crystal & space group & functional & result \\
\hline
CsUTe$_{2}$Cl & P2$_{1}$/m & r²SCAN+rVV10 & m$_{e}$* along b 2.9 m_e; [101]-direction electron mass 31 m_e \\
MgTi$_{2}$CrIr$_{2}$Al$_{2}$ & P-4m2 & r2SCAN & bulk modulus K 176 GPa \\
CuSc$_{2}$InS$_{4}$ & Cmcm & r²SCAN shifted to the HSE06 gap & calculated offset of the absorption onset above the band gap 0.45 eV; photon energy hν at the 10 per micron onset of direct absorption 2.51 eV; direct optical absorption coefficient α at λ = 589 nm 4.4 per μm; theoretical maximum power conversion efficiency of a 0.5 μm thick solar cell from direct absorption 17.2 % \\
calcium cerium plutonium nitride (Ca2Ce3PuN6) & No. 12 & r2SCAN & average Bader volume of Ca 12.6 Å^3; average Bader volume of Ce 17.3 Å^3; average Bader volume of Pu 18.2 Å^3; average Bader volume of N 15.8 Å^3 \\
Y$_{5}$Ru$_{4}$Ga & P4/mmm & r2SCAN & ρλ figure of merit along the worst transport axis 15.2 ×10⁻¹⁶ Ω m² \\
La$_{2}$NiGa$_{12}$ & P4/nbm & r2SCAN & bare plasma frequency ω$_{pl}$ 3.85 eV; rms Fermi velocity ⟨v_F²⟩^(1/2) 6.87 ×10⁵ m/s; bulk resistivity × electron mean free path 26.4 ×10⁻¹⁶ Ω m²; ω$_{p}$,min 2.26 eV; maximum plasma energy ħω_p 4.44 eV; ρλ product along the best axis 20.7 ×10⁻¹⁶ Ω m² \\
Mn$_{2}$PdTe$_{4}$ & C2/m & r2SCAN & Mn 3d PDOS at E$_{F}$ (states/eV/Mn atom) 0.24; Pd 4d PDOS at E$_{F}$ (states/eV/Pd atom) 0.40; Te 5s PDOS at E$_{F}$ (states/eV/Te atom) 0.019; Te 5p PDOS at E$_{F}$ (states/eV/Te atom) 0.46 \\
K$_{2}$NpPuSe$_{4}$ & P2/m & r²SCAN+rVV10 & ΔH$_{f}$ -1.8 eV atom⁻¹ \\
LiTl$_{2}$CrCl$_{6}$ & P-3m1 & r²SCAN+U+rVV10 & density-of-states mass of conduction electrons 6.4 m_e; N$_{c}$ at 300 K 4.1e+20 cm⁻³; separation between the lowest conduction band and the next one of the same spin 0.09 eV; valence-band hole effective mass 3.3 m_e; hole DOS effective mass 7.4 m_e; valence band effective density of states N$_{v}$ at 300 K 5e+20 cm⁻³ \\
AgAu$_{2}$ & P-3m1 & r2SCAN & Re(ε) at 633 nm -14; ε″(633 nm) 3.1 \\
Zr$_{6}$Sn$_{2}$Si & P-62m & r2SCAN & reflectance at a wavelength of 450 nm 41 %; reflectance at a wavelength of 550 nm 44 %; reflectance at a wavelength of 633 nm 58 %; reflectance at a wavelength of 650 nm 59 % \\
Fe$_{2}$AlO$_{4}$ & I-4m2 & r²SCAN+U & electron effective mass in the ab plane 1.3 m_e \\